First-principles data

TPSS gives As2BSc [Amm2, No. 38] a density of states within about 0.4 eV of the Fermi level of 0.242 states/eV per atom.
LDA (VWN) gives Heusler CoCu2Sn (at 4 GPa) a density of states within about 0.2 eV of the Fermi level of 0.801 states/eV per atom, a mean Fermi velocity of 3.952 10⁵ m/s, a spin polarisation near the Fermi level of -34.23 % and a largest spin moment on one atom of 0.621 μB.
PET-OMat-S (machine-learned potential) predicts that C2K2Pt [P-3m1, No. 164] (+3% biaxial strain in the (11-20) plane) has a lowest optical phonon at the zone centre (negative if imaginary) of 45.58 cm⁻¹.
DFT-PBEsol predicts that anatase titania (at 3 GPa) has a calculated smallest direct gap of 2.426 eV. Experimentally, TiO2 (anatase, I41/amd) at ambient pressure has a smallest direct gap of 3.5 eV.
MACE-MPA-0 (machine-learned potential) gives AlGa2O6Sc [R3, No. 146] (remark: without LO-TO splitting) a top optical phonon of 664 cm⁻¹.
DFT-PBE predicts that ordered Ta0.5Nb0.5VO5 [Pm, No. 6] (+1% biaxial strain in the (100) plane, other dimensions held) has a mean electron mass of 1.27 electron masses.
DFT-PBE gives Ta2ZnSn [Pmmm] (+1.6% biaxial strain in the (001) plane) a lowest optical phonon at the zone centre (negative if imaginary) of -59.72 cm⁻¹.
MACE-MPA-0 (machine-learned potential) predicts that Al2BaO6Pb [R32, No. 155] has a volume of 11.7 Å³ per atom.
DFT-PBEsol gives N6TaW4Zr [P3m1, No. 156] (+1% biaxial strain in the (0001) plane) a calculated band gap of 0.00 eV.
DFT-PBEsol predicts that PtNiGe2 [P21/m] (-0.75% biaxial strain in the (001) plane) has a lattice constant a of 5.413 Å, a lattice constant b of 3.569 Å, a lattice constant c of 6.047 Å, a density of 11.35 g/cm³, a mean distance to the nearest neighbour of 2.386 Å and a shortest distance from Pt to its first shell of neighbours of 2.488 Å.
DFT-r2SCAN predicts that BaSrHf2O6 [P4/mmm] (-2% uniaxial strain along [010]) has a volume of 14.1 Å³ per atom.
r²SCAN+D3(BJ) gives Se8Sn3Ti [P2/m, No. 10] (+2.25% biaxial strain in the (100) plane) a density of states within about 0.4 eV of the Fermi level of 0.246 states/eV per atom, an energy relative to the unstrained cell of 9.266 meV/atom and a mean in-plane stress, positive in tension of 2.426 GPa.